Calculated properties

## rhombohedral Ti8C3N4 (R-3m), spin-orbit: if heavy
linear response in r2SCAN results
electron-phonon mass enhancement parameter λ: 0.29

## ZnSnSbAs (Cc)
r2SCAN meta-GGA results
formation energy per atom: -0.17 eV/atom

## monoclinic Na2Tl3Bi (C2/m)
r2SCAN+rVV10 results
net magnetic moment μ: 0.00 μB per atom

## orthorhombic GeH4 (P2_12_12_1)
r2SCAN+D4 results
crystallographic density D_x: 1.91 g/cm³
energy above the lowest-energy combination of other phases: 99 meV per atom

## rhombohedral LuCu3S3 (R-3)
r2SCAN meta-GGA results
elastic shear modulus: 41 GPa
elastic modulus (E): 105 GPa

## tetragonal YCu9Ga2 (I4_1/amd)
r2SCAN meta-GGA results
r2SCAN plasma frequency: 4.44 eV
r2SCAN resistivity of a square wire of width 8 nm at 300 K: 46.4 micro-ohm cm
phonon-limited resistivity at 77 K from the Ziman formula (r2SCAN): 5.46 micro-ohm cm
Drude relaxation time at 300 K (r2SCAN): 8.6 fs
r2SCAN phonon-limited TCR at 300 K: 0.351 % per K
ρ_max/ρ_min over crystal directions in r2SCAN: 1.01

## tetragonal YAg4Al2 (I4/mmm)
r2SCAN meta-GGA results
r2SCAN plasma frequency: 4.91 eV
r2SCAN resistivity of a square wire of width 8 nm at 300 K: 35.8 micro-ohm cm
phonon-limited resistivity at 77 K from the Ziman formula (r2SCAN): 3.45 micro-ohm cm
Drude relaxation time at 300 K (r2SCAN): 10.4 fs
phonon-limited temperature coefficient of resistivity α (300 K): 0.356 % per K
ρ_max/ρ_min over crystal directions in r2SCAN: 1.11

## Zn3InGaO6 (R3m), (11-20) surface
r2SCAN meta-GGA results
specific surface energy: 1.20 J/m^2